ordered Mg0.5Hg0.5 (Pm-3m, No. 221) / DFT-r2SCAN / ΔHf: -0.23 eV/atom [measured: formation enthalpy = -56.3 kJ/mol for MgHg (298 K, Knudsen effusion mass spectrometry)]
BeAg2Cl4 (Fd-3m, No. 227) / DFT-r2SCAN / EST (hole): 0.48 eV / separation between the STH level and the top of the valence band: 1.27 eV / hole polaron migration barrier: 0.12 eV
Si: the Si(001) surface with 1 Cl and 2 H added, structure 4fd27e / PBEsol / ΔE vs. initial structure: -1.13 eV
Sc5Si6 (Cmmm) / DFT-r2SCAN / ΔHf: -0.76 eV/atom
negatively charged NV center in cubic SiC strained by (+2%, +2%, +2%) with ¹³C and ²⁹Si abundances of 0.53% and 3.8% / r2SCAN hyperfine tensors in a cluster-correlation expansion (single nuclei) / spin dephasing time T2*: 0.632 µs
Ir2BaGe2 (I4/mmm, No. 139) / DFT-PBE / ΔHf: -0.61 eV/atom
ScRh4In4 (R-3m) / DFT-r2SCAN / ΔHf: -0.66 eV/atom
KRh2As2 (I4/mmm) / r2SCAN+rVV10 / cell volume per atom: 20.9 A^3/atom
SnGaZr (Cmmm, No. 65) / DFT-r2SCAN / shear modulus G: 46 GPa / Young's modulus (Y): 119 GPa
ZnCaSi (P-6m2, No. 187) / DFT-r2SCAN / mass density: 3.48 g/cm3 / formation energy with respect to competing phases: 15 meV/atom / crystal binding energy relative to isolated atoms: 3.26 eV/atom / density of states at the Fermi level: 0.29 per eV per atom
BiLiTeO6 (P312, No. 149) / r2SCAN+rVV10 / mass density: 6.41 g/cm3 / formation energy with respect to competing phases: 140 meV/atom / crystal binding energy relative to isolated atoms: 3.85 eV/atom
aluminium arsenite (R-3, No. 148) / r2SCAN+rVV10 / ΔHf: -2.34 eV/atom
ordered Ta0.5Nb0.5ON (P-1, No. 2), (100) surface / r2SCAN+rVV10 / ionization potential: 7.05 eV
Rb3GdV2O8 (P-3m1) / DFT-r2SCAN / mass density: 4.31 g/cm3 / formation energy with respect to competing phases: -27 meV/atom / crystal binding energy relative to isolated atoms: 5.51 eV/atom
BiLaLi (P63/mmc, No. 194), (10-11) surface / learned potential, on a structure that it relaxed and DFT didn't / E_ads(H) (MLIP relaxation and energy): -1.28 eV / E_ads(N) (MLIP relaxation and energy): -3.00 eV / adsorption energy of H relative to that of N from a machine-learned potential (structures relaxed with the same potential): 1.72 eV
ScY3O6 (Ia-3, No. 206) / DFT-r2SCAN / cell volume per atom: 14.2 A^3/atom
RhTeCl (P-3m1, No. 164), (0001) surface / r2SCAN+rVV10 / specific surface energy: 0.13 J/m2
zinc monoselenide (P-3m1, No. 164) / r2SCAN+rVV10 / net magnetic moment μ: 0.00 μB/atom
BiYO4 (I41/amd, No. 141) / DFT-HSE06 / calculated Eg (direct): 2.55 eV
GeSi10N12 (I-43m, No. 217) / DFT-HSE06 / calculated energy gap: 5.19 eV
lutetium oxysulphide (P63/mmc, No. 194), (0001) surface / DFT-r2SCAN / specific surface energy: 1.08 J/m2
Rh5Ce4Sr (Cmcm, No. 63) / DFT-PBE / ΔHf: -0.65 eV/atom
Rh6LiAs4 (P-6m2, No. 187) / DFT-r2SCAN / mass density: 9.27 g/cm3 / formation energy with respect to competing phases: -10 meV/atom / crystal binding energy relative to isolated atoms: 4.74 eV/atom / density of states at the Fermi level: 0.44 per eV per atom
GdBO3 (Pnma) / DFT-r2SCAN / calculated energy gap: 4.35 eV